{"compound": "EuAuSb", "space_group": "P63/mmc", "system": "(10-10) surface, ending in half a plane of Eu over AuSb", "method": "r²SCAN+rVV10", "outer atoms move out from slab middle (Eu) [Å]": -0.34}
{"compound": "CH3O3PPb", "space_group": "R-3", "system": "(11-20) face, H-terminated, with a half layer of H and C beneath", "method": "r²SCAN+rVV10", "outer atoms move out from slab middle (H) [Å]": -0.12}
{"compound": "chalcopyrite magnesium germanium arsenide", "system": "(101) face, terminated by a half layer of As, with Mg beneath", "method": "DFT-r2SCAN", "outer atoms move out from slab middle (As) [Å]": -0.34}
{"compound": "AgF5Pt", "space_group": "C2/c", "system": "(13-1) face, terminated by a half layer of F, with F, a half layer of F and F beneath", "method": "DFT-r2SCAN", "outer atoms move out from slab middle (F) [Å]": -0.07}
{"compound": "AgIrTi4", "space_group": "P4/mmm", "system": "(101) face, Ti-terminated, with Ti and IrAg beneath", "method": "DFT-r2SCAN", "outer atoms move out from slab middle (Ti) [Å]": -0.04}
{"compound": "AlKTe2", "space_group": "I4/mcm", "system": "(100) face, Te-terminated, with KAl beneath", "method": "r²SCAN+rVV10", "outer atoms move out from slab middle (Te) [Å]": 0.06}
{"compound": "AsSc2Se", "space_group": "P63/mmc", "system": "(0001) face, terminated by a half layer of Se, with Sc beneath", "method": "DFT-r2SCAN", "outer atoms move out from slab middle (Se) [Å]": -0.10}
{"compound": "Al2BiAs", "space_group": "I-42d", "system": "(001) surface, ending in half a plane of Al over BiAs", "method": "r²SCAN+rVV10", "outer atoms move out from slab middle (Al) [Å]": -1.75}
{"compound": "Fe6Ga2B", "space_group": "P-62m", "system": "(10-10) surface, ending in Fe over Ga", "method": "DFT-r2SCAN", "outer atoms move out from slab middle (Fe) [Å]": -0.10}
{"compound": "F6MnSn", "space_group": "R-3", "system": "(0001) face, terminated by a half layer of Mn, with 3 F beneath", "method": "r²SCAN+U", "outer atoms move out from slab middle (Mn) [Å]": -2.23}
{"compound": "F6NiSn", "space_group": "R-3", "system": "(01-12) face, terminated by a half layer of F, with 2 F and NiSn beneath", "method": "r²SCAN+U", "outer atoms move out from slab middle (F) [Å]": 0.00}
{"compound": "CuAu-type As2GaIn", "system": "(001) face, terminated by a half layer of In, with As beneath", "method": "r²SCAN+rVV10", "outer atoms move out from slab middle (In) [Å]": -1.14}
{"compound": "BaClNO3", "space_group": "Pnma", "system": "(100) face, Ba-terminated, with O beneath", "method": "DFT-r2SCAN", "outer atoms move out from slab middle (Ba) [Å]": -0.15}
{"compound": "Ruddlesden–Popper Ca3Mn2O7", "space_group": "Cmc21", "system": "(110) face, terminated by O (out of CaO), with Ca (out of CaO) and O beneath", "method": "r²SCAN+U", "outer atoms move out from slab middle (O) [Å]": -0.15}
{"compound": "zirconium triselenide", "space_group": "Cmcm", "system": "(130) face, Se-terminated, with Se (out of ZrSe), Zr (out of ZrSe), Se and Se beneath", "method": "r²SCAN+rVV10", "outer atoms move out from slab middle (Se) [Å]": -0.14}
{"compound": "CoGaY", "space_group": "Pnma", "system": "(001) face, Y-terminated, with Ga beneath", "method": "DFT-r2SCAN", "outer atoms move out from slab middle (Y) [Å]": -0.28}